Simulation summary

Ga interstitial near the amorphous Al2O3/amorphous InGaZn4O7 interface, 0.2 Å into the amorphous Al2O3 from interface 1, bonded to 4 O at charge +3, bonded to 3 O + 2 Zn at charge +1 by DFT (r2SCAN) (remark: one site in one model; one charge is only metastable; includes a wider rearrangement of the stack; the defect moves or rebonds away from this site; not converged with the cell's size; its depth differs with its charge; the same calculation in HSE06 missed its lab check) → defect level (+3/+2) above EV of a-InGaZn4O7 2.24 eV, defect level (+3/+1) above EV of a-InGaZn4O7 1.66 eV